reaction Mo(N(CH3)2)4(g) + 24/13 SiH4(g) → Mo(s) + 24/13 SiH3N(CH3)2(g) + 24/13 HN(CH3)2(g) + 4/13 C2H6(g) + 2/13 N2(g) | ωB97M-V with measured sublimation enthalpies (remark: this method missed its lab check) | reaction enthalpy at 298 K: -3.27 eV
reaction Sc(N(CH3)2)3(g) + SiH3Cl(g) → ScSi(s) + 3 CH3NCH2(g) + 5/2 H2(g) + HCl(g) | ωB97M-V with measured sublimation enthalpies and rev-vdW-DF2's formation energy of the solid (remark: this method missed its lab check) | reaction enthalpy at 298 K: 2.83 eV
the reaction Co(tmeda)Cl2(g) + CH3CH(CH3)OH(g) → Co(s) + tmeda(g) + CH3C(CH3)O(g) + 2 HCl(g), tmeda: tetramethylethylenediamine | ωB97M-V with measured sublimation enthalpies (remark: this method missed its lab check) | reaction enthalpy at 298 K: 1.93 eV
reaction Cu(P(CH3)3)Cp(g) + 1/2 N2H4(g) → Cu(s) + CpH(g) + P(CH3)3(g) + 1/2 NHNH(g) | ωB97M(2) with measured sublimation enthalpies (remark: the same calculation in ωB97M-V missed its lab check) | reaction enthalpy at 298 K: 0.86 eV
deposition of Mo5Si3(s) from 5 Mo(C6H6)2(g), 3 SiHCl3(g) and 3 H2(g) with release of 10 C6H6(g) and 9 HCl(g) | ωB97M(2) with measured sublimation enthalpies and rev-vdW-DF2's formation energy of the solid (remark: the same calculation in ωB97M-V missed its lab check) | reaction enthalpy at 298 K: -2.86 eV
net deposition reaction WCl5 (g) + 5⁄4 N2H4 (g) -> W (s) + 5⁄4 N2 (g) + 5 HCl (g) | CCSD(T) with measured sublimation enthalpies | reaction enthalpy at 298 K: -1.37 eV
reaction Ti(C6H6)2(g) + 4 SiH3Cl(g) → TiSi2(s) + C6H6(g) + 2 SiCl2(g) + 3 C2H2(g) + 6 H2(g) | ωB97M-V with measured sublimation enthalpies and rev-vdW-DF2's formation energy of the solid (remark: this method missed its lab check) | reaction enthalpy at 298 K: 6.46 eV
reaction Ni(Me-amd)2(g) + 4 O2(g) → Ni(s) + 4 CO2(g) + 4 HCN(g) + 7 H2(g), Me-amd: N,N'-dimethylacetamidinate | CCSD(T) with measured sublimation enthalpies | reaction enthalpy at 298 K: -11.97 eV
reaction Ir(CH2CHCH2)(CO)3(g) → Ir(s) + 3/2 C2H2(g) + 3 CO(g) + H2(g) | CCSD(T) with measured sublimation enthalpies | reaction enthalpy at 298 K: 4.14 eV
reaction Ti(CH3)2Cp2(g) + 10 SiH2Cl2(g) → TiSi(s) + CpH(g) + 2 SiHCl3(g) + 7 SiCl2(g) + 7 CH4(g) | CCSD(T) with measured sublimation enthalpies and rev-vdW-DF2's formation energy of the solid | reaction enthalpy at 298 K: 4.41 eV
reaction PtF6(gas) + 5/2 SiH3N(CH3)2(gas) ⟶ PtSi(solid) + 3/2 SiF4(gas) + 5/2 HN(CH3)2(gas) + 5/2 H2(gas) | CCSD(T) with measured sublimation enthalpies and rev-vdW-DF2's formation energy of the solid | reaction enthalpy at 298 K: -20.48 eV
reaction 3 Al(CH3CH(CH2)CH3)3(g) + 1/3 [CuCl]3(g) → CuAl2(s) + Al(CH3CH(CH2)CH3)2Cl(g) + 7 CH3C(CH2)CH3(g) + 7/2 H2(g) | CCSD(T) with measured sublimation enthalpies and rev-vdW-DF2's formation energy of the solid | reaction enthalpy at 298 K: 2.80 eV
the reaction Rh(MeCp)(chd)(g) + 12 H2O(g) → Rh(s) + C6H6(g) + 6 CO2(g) + 33/2 H2(g), chd: 1,3-cyclohexadiene | CCSD(T) with measured sublimation enthalpies | reaction enthalpy at 298 K: 4.78 eV
WOCl4(g) + 5 SiH4(g) -> WSi2(s) + 2 SiCl2(g) + SiO(g) + 10 H2(g) | CCSD(T) with measured sublimation enthalpies and rev-vdW-DF2's formation energy of the solid | reaction enthalpy at 298 K: 0.24 eV
reaction Ru(acac)3(g) + 69/4 O2(g) → Ru(s) + 15 CO2(g) + 21/2 H2O(g), acac: acetylacetonate | ωB97M(2) with measured sublimation enthalpies (remark: the same calculation in ωB97M-V missed its lab check) | reaction enthalpy at 298 K: -74.88 eV
the reaction CoCp(CO)2(g) + 5/2 SiH2I2(g) → CoSi2(s) + CpH(g) + 1/2 SiI2(g) + 2 CO(g) + 4 HI(g) | ωB97M(2) with measured sublimation enthalpies and rev-vdW-DF2's formation energy of the solid (remark: the same calculation in ωB97M-V missed its lab check) | reaction enthalpy at 298 K: 4.53 eV
reaction Ni(iPr-dad)2(g) + Al(CH3)3(g) + 3/2 H2(g) → NiAl(s) + 2 iPr-dad(g) + 3 CH4(g), iPr-dad: 1,4-diisopropyl-1,4-diazabutadiene | ωB97M(2) with measured sublimation enthalpies and rev-vdW-DF2's formation energy of the solid (remark: the same calculation in ωB97M-V missed its lab check) | reaction enthalpy at 298 K: -2.49 eV
reaction 5 Ti(C6H6)2(g) + 3/2 Si3H8(g) → Ti5Si3(s) + 10 C6H6(g) + 3 H2(g) + 3/2 SiH4(g) | ωB97M(2) with measured sublimation enthalpies and rev-vdW-DF2's formation energy of the solid (remark: the same calculation in ωB97M-V missed its lab check) | reaction enthalpy at 298 K: -7.38 eV
reaction TaH3Cp2(g) + 4 SiHCl3(g) + 13/6 H2(g) → TaSi2(s) + 10/3 CH3CCH(g) + 2 SiCl2(g) + 8 HCl(g) | ωB97M(2) with measured sublimation enthalpies and rev-vdW-DF2's formation energy of the solid (remark: the same calculation in ωB97M-V missed its lab check) | reaction enthalpy at 298 K: 13.10 eV
reaction NiCp(NO)(g) + SiCl4(g) + 5 H2(g) → NiSi(s) + CpH(g) + 4 HCl(g) + NH3(g) + H2O(g) | CCSD(T) with measured sublimation enthalpies and rev-vdW-DF2's formation energy of the solid | reaction enthalpy at 298 K: -1.28 eV
the reaction PtF6(g) + 3 HCOOH(g) → Pt(s) + 3 CO2(g) + 6 HF(g) | ωB97M(2) with measured sublimation enthalpies (remark: the same calculation in ωB97M-V missed its lab check) | reaction enthalpy at 298 K: -11.22 eV
the reaction 31 Ni(CH2CHCH2)2(g) + 6 Si2Cl6(g) + 18 H2(g) → Ni31Si12(s) + 31 CH3CHCH2(g) + 31 CH2CCH2(g) + 36 HCl(g) | ωB97M-V with measured sublimation enthalpies and rev-vdW-DF2's formation energy of the solid (remark: this method missed its lab check) | reaction enthalpy at 298 K: -11.17 eV
reaction Ta(N(CH3)2)5(g) + 31/9 [Al(CH3)2Cl]2(g) + 2 H2(g) → Al3Ta(s) + 4/9 Al(CH3)3(g) + 31/9 Al(CH3)Cl2(g) + 5 CH3NCH2(g) + 9 CH4(g) | ωB97M-V with measured sublimation enthalpies and rev-vdW-DF2's formation energy of the solid (remark: this method missed its lab check) | reaction enthalpy at 298 K: 5.14 eV
reaction RuCl2(CO)3(g) + 5/2 AlH(CH3)2(g) → RuAl(s) + 5/4 Al(CH3)2Cl(g) + 1/4 AlCl3(g) + 3 CO(g) + 5/2 CH4(g) | ωB97M-V with measured sublimation enthalpies and rev-vdW-DF2's formation energy of the solid (remark: this method missed its lab check) | reaction enthalpy at 298 K: -5.39 eV
reaction Mo((CH3)3CN)2(N(CH3)2)2(g) + 2 SiCl4(g) + 2 H2(g) → MoSi2(s) + 2 CH3C(CH2)CH3(g) + 2 CH3NCH2(g) + N2(g) + 8 HCl(g) | ωB97M-V with measured sublimation enthalpies and rev-vdW-DF2's formation energy of the solid (remark: this method missed its lab check) | reaction enthalpy at 298 K: 6.36 eV
reaction 2 Ni(acac)2(g) + 7 AlI3(g) + 13/2 H2(g) → Ni2Al3(s) + 4 Al(acac)I2(g) + 13 HI(g), acac: acetylacetonate | ωB97M-V with measured sublimation enthalpies and rev-vdW-DF2's formation energy of the solid (remark: this method missed its lab check) | reaction enthalpy at 298 K: -1.61 eV
reaction NiCp(NO)(g) + 2/3 Si3H8(g) → NiSi2(s) + CpH(g) + 13/6 H2(g) + NO(g) | CCSD(T) with measured sublimation enthalpies and rev-vdW-DF2's formation energy of the solid | reaction enthalpy at 298 K: -0.96 eV
the reaction 3/2 [RhCl(PF3)2]2(g) + 11/2 SiH4(g) → Rh3Si4(s) + 6 PF3(g) + 3/2 SiCl2(g) + 11 H2(g) | ωB97M(2) with measured sublimation enthalpies and rev-vdW-DF2's formation energy of the solid (remark: the same calculation in ωB97M-V missed its lab check) | reaction enthalpy at 298 K: -2.12 eV
the reaction CoCp2(g) + 2 Si2Cl6(g) + H2(g) → CoSi(s) + 3 SiCl4(g) + 2 CpH(g) | ωB97M-V with measured sublimation enthalpies and rev-vdW-DF2's formation energy of the solid (remark: this method missed its lab check) | reaction enthalpy at 298 K: -2.40 eV